DFT results

With DFT (r2SCAN), we obtain for an aluminum atom occupying a carbon lattice site in Si7C (R3, no. 146) (1 in 4) a lattice constant a of 8.972 angstrom, a cell parameter along the c axis of 5.659 angstrom, a ⟨d⟩ from the doped site to its 4 NNs of 2.448 angstrom and a volumetric strain based on volume per atom of 3.600 %.
With PBE+D3(BJ), we obtain for a phosphorus atom occupying a sulfur lattice site (site 5 of 5) in ordered SnS1.75Se0.25 (Pm, no. 6) (14.3% P) a lattice constant a of 5.335 angstrom, a unit-cell edge length b of 7.523 angstrom, a cell parameter along the c axis of 6.499 angstrom, a ⟨d⟩ from the doped site to its 3 NNs of 2.607 angstrom and a volumetric strain based on volume per atom of -5.184 %.
Calculations on an oxygen atom occupying a nitrogen lattice site (site 1 of 2) in β-Si3N4 (1 in 16) with DFT-PBEsol yield a lattice constant a of 7.648 angstrom, a cell parameter along the c axis of 2.923 angstrom, a ⟨d⟩ from the doped site to its 3 NNs of 1.812 angstrom and a volumetric strain based on volume per atom of 0.961 %.
Calculations on ordered Cd0.5Zn0.5S0.5Se0.5 (P3m1, no. 156) (under -1.5% of biaxial strain in the (0001) plane (on the ordered crystal's own axes)) with DFT (LDA) yield a lattice constant a of 3.895 angstrom and a cell parameter along the c axis of 6.757 angstrom.
Calculations on ordered Mg0.5Zn0.5O (P3m1, no. 156) with DFT (r2SCAN) yield a lattice constant a of 3.261 angstrom and a cell parameter along the c axis of 5.129 angstrom.
With PBE+D3(BJ), we obtain for BiSb3Se3Te3 (Cm, no. 8) a lattice constant a of 7.236 angstrom, a unit-cell edge length b of 4.177 angstrom and a cell parameter along the c axis of 19.46 angstrom.
With DFT-PBE, we obtain for rocksalt SnSe a lattice constant a of 6.034 angstrom. Experimentally, it has a = 6.02 Å (halite, 298 K).
Calculations on rocksalt InAs (Fm-3m, no. 225) with DFT-PBE yield a lattice constant a of 5.739 angstrom, a volumetric mass density of 6.667 g/cm³, a mean nearest-neighbour (NN) spacing of 2.870 angstrom and a shortest interatomic contact of 2.870 angstrom. As measured, InAs (F-43m) has a density of 5.5 g/cm³ (solid at its melting point).
With DFT-PBEsol, we obtain for a zirconium atom occupying a hafnium lattice site in HfO2 (P42/nmc, no. 137) (1 in 8) a lattice constant a of 3.557 angstrom, a cell parameter along the c axis of 5.136 angstrom, a ⟨d⟩ from the doped site to its 8 NNs of 2.213 angstrom and a volumetric strain based on volume per atom of 0.391 %.
With DFT-PBEsol, we obtain for a zinc atom occupying a gallium lattice site in Al2Ga (P-3m1, no. 164) (1 in 9) a lattice constant a of 2.885 angstrom, a cell parameter along the c axis of 6.882 angstrom, a ⟨d⟩ from the doped site to its 12 NNs of 2.845 angstrom and a volumetric strain based on volume per atom of -0.676 %.
Calculations on a phosphorus atom occupying a selenium lattice site (site 2 of 3) in ordered HgS0.5Se0.5 (P3m1, no. 156) (1 in 9) with DFT-PBE yield a lattice constant a of 4.322 angstrom, a cell parameter along the c axis of 21.24 angstrom, a ⟨d⟩ from the doped site to its 4 NNs of 2.486 angstrom and a volumetric strain based on volume per atom of -0.967 %.
Calculations on a sodium atom occupying a hafnium lattice site in Ti2HfC3 (P-3m1, no. 164) (1 in 4) with DFT (r2SCAN) yield a lattice constant a of 3.141 angstrom, a cell parameter along the c axis of 7.724 angstrom, a ⟨d⟩ from the doped site to its 6 NNs of 2.366 angstrom and a volumetric strain based on volume per atom of 0.409 %.